PBEsol on rescaled r2SCAN geometries (VASP) predicts that aluminum occupying the carbon site at a triple Shockley fault with (5,3) stacking on the (0001) plane of SiC (P6<sub>3</sub>mc, #186) (4H polytype, Zhdanov notation read towards the Si face, charge state -1) (remark: not checked against measurements; uncertain by about 0.01 eV from the potential step across the fault) has an energy change on moving the guest from a bulk cubic site on its lower-energy side of the polar fault to the site nearest the fault plane (negative if bound) of 0.001 eV.
HSE06 on r2SCAN geometries (VASP) gives the P vacancy at the (111) coherent twin boundary in GaP (F-43m, #216) (rotational twin, charge state +1) (remark: not checked against measurements; uncertain by about 0.005 eV from the potential step across the fault) a dopant segregation energy at the site closest to the fault plane, taken from the side of the polar fault with the lower dopant energy, negative values meaning segregation is favored of -0.017 eV and a dopant segregation energy at the most favorable site near the fault, taken from the side of the polar fault with the lower dopant energy, negative values meaning segregation is favored of -0.051 eV.
PBEsol on r2SCAN geometries predicts that Ge substituting for Si at the (0001) stacking fault in TaSi<sub>2</sub> (P6<sub>2</sub>22, #180) (fault vector 1/6[2-1-10]) (remark: not checked against measurements) has a segregation energy at the site closest to the fault plane (negative = bound) of -0.040 eV and a minimum segregation energy among sites near the fault, negative if attractive of -0.062 eV.
RPBE on r2SCAN geometries predicts that Os on Nb's site at the top of the slip by 1/2[1-11] on (110) in Nb (Im-3m) (remark: not checked against measurements) has a segregation energy at the site closest to the fault plane (negative = bound) of 0.329 eV and a minimum segregation energy among sites near the fault, negative if attractive of 0.008 eV.
DFT-r2SCAN predicts that Cd substituting for Ga at the I1 intrinsic stacking fault on (0001) in GaN (P6<sub>3</sub>mc, #186) (defect charge of -1) (remark: not checked against measurements) has a dopant segregation energy at the site closest to the fault plane, taken from the side of the polar fault with the lower dopant energy, negative values meaning segregation is favored of 0.062 eV and a dopant segregation energy at the most favorable site near the fault, taken from the side of the polar fault with the lower dopant energy, negative values meaning segregation is favored of -0.001 eV.
BEEF-vdW on rescaled rev-vdW-DF2 geometries gives substitutional N at a top-layer Al site of the Al-terminated NiAl(100) surface (N moves off-site on relaxation) (remark: the same calculation in rev-vdW-DF2 missed its lab check on pure metals; metastable, as the impurity lies over 1 eV lower away from the site; reference state: run without spin, though it may be magnetic) an energy of segregation from the corresponding site 5.7 Å deep to this site (negative if favorable) of -1.78 eV.
HSE06 on r2SCAN geometries predicts that Ag on Zn's site at the intrinsic stacking fault on (111) in ZnTe (F-43m) (charge -1) (remark: not checked against measurements) has a dopant segregation energy at the site closest to the fault plane, taken from the side of the polar fault with the lower dopant energy, negative values meaning segregation is favored of 0.001 eV.
r2SCAN (VASP) predicts that B on Si's site at the coherent twin boundary on (111) in Si (Fd-3m) (charge 0, with its carrier, as in a heavily doped crystal) (remark: not checked against measurements) has a segregation energy at the site closest to the fault plane (negative = bound) of 0.022 eV and a minimum segregation energy among sites near the fault, negative if attractive of -0.011 eV.
RPBE on rescaled rev-vdW-DF2 geometries predicts that substitutional Cu at a site 2.5 Å below the Mo(111) surface (remark: the same calculation in rev-vdW-DF2 missed its lab check on pure metals; reference state: run without spin, though it may be magnetic) has an energy of segregation from the corresponding site 5.2 Å deep to this site (negative if favorable) of -0.02 eV.
PBEsol on rescaled r2SCAN geometries (VASP) predicts that As substituting for Ga at the (111) coherent twin boundary in GaAs (F-43m, #216) (rotational twin, charge state 0) (remark: not checked against measurements) has a segregation energy at the site closest to the fault plane (negative = bound) of -0.057 eV and a minimum segregation energy among sites near the fault, negative if attractive of -0.121 eV.
RPBE on rescaled rev-vdW-DF2 geometries gives the CoSi(100) slab with one Ge atom substituted at the Co site 0.1 Å below its Co/Si-terminated surface (remark: the same calculation in rev-vdW-DF2 missed its lab check on pure metals) an energy of segregation from the corresponding site 4.3 Å deep to this site (negative if favorable) of -3.01 eV.
PBEsol on r2SCAN geometries predicts that Se substituting for C at the (111) coherent twin boundary in C (Fd-3m, #227) (defect charge of 0) (remark: not checked against measurements; a lower structure may be missing) has a segregation energy at the site closest to the fault plane (negative = bound) of -0.346 eV.
DFT-r2SCAN gives In substituting for Ru at the (111) coherent twin boundary in Ru (Fm-3m, #225) (remark: not checked against measurements; the reference site may not be converged) a segregation energy at the site closest to the fault plane (negative = bound) of 0.412 eV and a minimum segregation energy among sites near the fault, negative if attractive of -0.073 eV.
PBEsol on r2SCAN geometries predicts that interstitial hydrogen at a (110) antiphase domain boundary in InAs (F-43m, #216) (with an in-plane translation away from the ideal structure, q = +1) (remark: not checked against measurements) has a segregation energy at the lowest-energy site in the fault (negative = bound) of -0.445 eV.
DFT-r2SCAN gives substitutional Mo on the Rh sublattice at an anti-phase boundary on (110) in AlRh (Pm-3m, #221) (fault vector 1/2[1-11], slid laterally off the ideal configuration) (remark: not checked against measurements; the reference site may not be converged; the guest's magnetic state differs between sites) a segregation energy at the site closest to the fault plane (negative = bound) of 0.395 eV and a minimum segregation energy among sites near the fault, negative if attractive of 0.384 eV.
PBEsol on r2SCAN geometries gives substitutional B on the In sublattice at an anti-phase boundary on (110) in InP (F-43m, #216) (with an in-plane translation away from the ideal structure, q = 0) (remark: not checked against measurements; the reference site may not be converged) a segregation energy at the site closest to the fault plane (negative = bound) of -0.200 eV.